Computed values

Q: What does HSE give for Ca₄O₃F₂ (space group #12)?
A: The high-frequency relative permittivity is 2.69, the refractive index n is 1.64, the birefringence magnitude is 0.076, the sub-gap reflectivity R is 0.059 and the clamped-ion polarisability is 11.8 Å³ per formula unit.

Task: estimate the r2SCAN and r2SCAN+rVV10 result for Te₂SeO₇ (space group #31).
Answer: high-frequency relative permittivity 4.01, ionic contribution to the dielectric constant 10.1, refractive index n 2.00, birefringence magnitude 0.024, sub-gap reflectivity R 0.111 and clamped-ion polarisability 18.0 Å³ per formula unit

Q: What does r²SCAN give for praseodymium indate perovskite?
A: The high-frequency relative permittivity is 4.43, the ionic contribution to the dielectric constant is 15.8, the refractive index n is 2.11, the birefringence magnitude is 0.051, the sub-gap reflectivity R is 0.127 and the clamped-ion polarisability is 8.84 Å³ per formula unit.

Task: estimate the HSE result for boron disulfide (space group #14).
Answer: high-frequency relative permittivity 4.10, refractive index n 2.03, birefringence magnitude 0.661, sub-gap reflectivity R 0.115 and clamped-ion polarisability 7.41 Å³ per formula unit

Task: estimate the HSE result for Ta4Ir5Sb5 (space group I-4).
Answer: high-frequency relative permittivity 14.9, refractive index n 3.86, birefringence magnitude 0.021, sub-gap reflectivity R 0.346 and clamped-ion polarisability 57.8 Å³ per formula unit

Task: estimate the r²SCAN result for SrCu₂GeS₄ (space group #154).
Answer: high-frequency relative permittivity 6.95, ionic contribution to the dielectric constant 3.98, refractive index n 2.64, birefringence magnitude 0.007, sub-gap reflectivity R 0.203 and clamped-ion polarisability 26.3 Å³ per formula unit

Task: estimate the HSE result for the barium samarium molybdenum oxide Ba₂SmMoO₆ (space group #2).
Answer: high-frequency relative permittivity 4.60, refractive index n 2.14, birefringence magnitude 0.032, sub-gap reflectivity R 0.132 and clamped-ion polarisability 20.0 Å³ per formula unit

Task: estimate the HSE result for the strontium manganese oxide SrMn₄O₈ (space group #12).
Answer: high-frequency relative permittivity 4.21, refractive index n 2.05, birefringence magnitude 0.691, sub-gap reflectivity R 0.119 and clamped-ion polarisability 22.4 Å³ per formula unit

Task: estimate the r²SCAN result for CaP (space group P-62m).
Answer: high-frequency relative permittivity 7.27, ionic contribution to the dielectric constant 4.52, refractive index n 2.70, birefringence magnitude 0.638, sub-gap reflectivity R 0.211 and clamped-ion polarisability 7.78 Å³ per formula unit

Task: estimate the r²SCAN result for lanthanum(III) phosphate (space group #14).
Answer: high-frequency relative permittivity 3.34, ionic contribution to the dielectric constant 8.70, refractive index n 1.83, birefringence magnitude 0.059, sub-gap reflectivity R 0.086 and clamped-ion polarisability 8.08 Å³ per formula unit
As measured, it has a refractive index of 1.785 (monazite, at 589 nm, least principal value).

Q: What does HSE give for tantalum oxide nitride (space group #12)?
A: The high-frequency relative permittivity is 6.14, the refractive index n is 2.48, the birefringence magnitude is 0.212, the sub-gap reflectivity R is 0.181 and the clamped-ion polarisability is 6.08 Å³ per formula unit.

Q: What does HSE give for CaPtF6 (space group P-31c)?
A: The high-frequency relative permittivity is 2.33, the refractive index n is 1.53, the birefringence magnitude is 0.026, the sub-gap reflectivity R is 0.043 and the clamped-ion polarisability is 8.50 Å³ per formula unit.

Task: estimate the HSE result for caesium guanidinate (space group #62).
Answer: high-frequency relative permittivity 2.95, refractive index n 1.72, birefringence magnitude 0.107, sub-gap reflectivity R 0.070 and clamped-ion polarisability 9.21 Å³ per formula unit

Task: estimate the r2SCAN and r2SCAN+rVV10 result for In5As3S3 (space group Pmm2).
Answer: high-frequency relative permittivity 8.14, ionic contribution to the dielectric constant 4.52, refractive index n 2.85, birefringence magnitude 0.186, sub-gap reflectivity R 0.231 and clamped-ion polarisability 51.7 Å³ per formula unit

Task: estimate the r²SCAN result for Ba2LaTaO6 (space group C2/m).
Answer: high-frequency relative permittivity 4.31, ionic contribution to the dielectric constant 34.2, refractive index n 2.08, birefringence magnitude 0.019, sub-gap reflectivity R 0.123 and clamped-ion polarisability 20.3 Å³ per formula unit

Task: estimate the r2SCAN and r2SCAN+rVV10 result for Ba₂ZrSe₂S₂ (space group #139).
Answer: high-frequency relative permittivity 6.99, ionic contribution to the dielectric constant 24.1, refractive index n 2.64, birefringence magnitude 0.088, sub-gap reflectivity R 0.204 and clamped-ion polarisability 32.2 Å³ per formula unit

Task: estimate the r2SCAN and HSE06 result for NdMnPO (space group P4/nmm).
Answer: high-frequency relative permittivity 7.75, ionic contribution to the dielectric constant 10.9, refractive index n 2.78, birefringence magnitude 0.448, sub-gap reflectivity R 0.222 and clamped-ion polarisability 11.6 Å³ per formula unit

Task: estimate the r²SCAN result for Hf₂O(AsO₄)₂ (space group #12).
Answer: high-frequency relative permittivity 3.34, ionic contribution to the dielectric constant 6.55, refractive index n 1.83, birefringence magnitude 0.049, sub-gap reflectivity R 0.086 and clamped-ion polarisability 19.1 Å³ per formula unit

Q: What does r2SCAN+U and HSE06 give for inverse spinel nickel(II) aluminate (space group #91)?
A: The high-frequency relative permittivity is 3.35, the ionic contribution to the dielectric constant is 4.89, the refractive index n is 1.83, the birefringence magnitude is 0.000, the sub-gap reflectivity R is 0.086 and the clamped-ion polarisability is 6.81 Å³ per formula unit.
In the lab, NiAl2O4 (Fd-3m) shows a refractive index of 1.875 (at 589 nm).

Task: estimate the HSE result for magnesium dititanate (space group #4).
Answer: high-frequency relative permittivity 4.28, refractive index n 2.07, birefringence magnitude 0.086, sub-gap reflectivity R 0.121 and clamped-ion polarisability 11.3 Å³ per formula unit
Measurements on MgTi2O5 (Cmcm) find a refractive index of 2.19 (at 589 nm, middle principal value).

Q: What does HSE give for TcO2 (space group P21/c)?
A: The high-frequency relative permittivity is 8.82, the refractive index n is 2.97, the birefringence magnitude is 0.300, the sub-gap reflectivity R is 0.246 and the clamped-ion polarisability is 5.58 Å³ per formula unit.

Q: What does HSE give for C₅H₉DyN₂O₈ (space group #20)?
A: The high-frequency relative permittivity is 2.42, the refractive index n is 1.55, the birefringence magnitude is 0.068, the sub-gap reflectivity R is 0.047 and the clamped-ion polarisability is 19.5 Å³ per formula unit.

Q: What does HSE give for ScNbO4 (space group C2/m)?
A: The high-frequency relative permittivity is 3.98, the refractive index n is 1.99, the birefringence magnitude is 0.096, the sub-gap reflectivity R is 0.110 and the clamped-ion polarisability is 9.78 Å³ per formula unit.

Task: estimate the r2SCAN+U and HSE06 result for the cobalt iron aluminum oxide CoFeAlO₄ (space group #91).
Answer: high-frequency relative permittivity 4.21, ionic contribution to the dielectric constant 7.59, refractive index n 2.05, birefringence magnitude 0.006, sub-gap reflectivity R 0.119 and clamped-ion polarisability 8.75 Å³ per formula unit